Computed values

Task: estimate the r²SCAN result for RhPd2Cu (R3m).
Answer: heat of formation 0.03 eV/atom

Q: What does r²SCAN give for LaY3Cu2 (P4/mmm)?
A: The heat of formation is -0.12 eV/atom.

Task: estimate the r²SCAN result for SrCdB$_2$O$_5$ (C2/c).
Answer: heat of formation -2.56 eV/atom

Q: What does r²SCAN give for CsCdAsO$_4$ (R-3)?
A: The heat of formation is -1.64 eV/atom.

Q: What does r²SCAN give for Nb$_2$RuAu (I4/mmm)?
A: The heat of formation is -0.20 eV/atom.

Task: estimate the r²SCAN+rVV10 result for Ba$_2$YAg$_5$Se$_6$ (C2/m).
Answer: heat of formation -1.18 eV/atom

Measurements on SnF4 (I4/mmm) find a formation enthalpy of -1188 kJ/mol (298.15 K).
Q: What does r²SCAN give for SnF$_4$ (I4$_1$/a)?
A: The heat of formation is -2.60 eV/atom.

Task: estimate the r²SCAN result for Ti$_2$NiIr$_2$AgAl$_2$ (P-4m2).
Answer: heat of formation -0.69 eV/atom

Q: What does r²SCAN give for Ti2CuGe2 (C2/m)?
A: The heat of formation is -0.48 eV/atom.

Task: estimate the r²SCAN result for CaNiGe (I41md).
Answer: heat of formation -0.54 eV/atom

Task: estimate the r²SCAN+rVV10 result for Rb2OsCl6 (I4/mmm).
Answer: heat of formation -1.51 eV/atom

Task: estimate the r²SCAN result for Li2MgZrO4 (I-4m2).
Answer: heat of formation -2.95 eV/atom